Calculated properties

r2SCAN gives V2Fe3Ge2 (R3m) a V c-axis RMS displacement at 298 K of 0.059 Å, a √⟨u_⊥c²⟩ of V at 298 K of 0.058 Å, a Fe c-axis RMS displacement at 298 K of 0.055 Å, a √⟨u_⊥c²⟩ of Fe at 298 K of 0.054 Å, a Ge c-axis RMS displacement at 298 K of 0.060 Å and a √⟨u_⊥c²⟩ of Ge at 298 K of 0.058 Å. r2SCAN gives Mg2ZnSb2 (Ibam) (at 300 K) a 50% thermal conductivity accumulation frequency of 33 cm⁻¹ and a 90% thermal conductivity accumulation frequency of 79 cm⁻¹.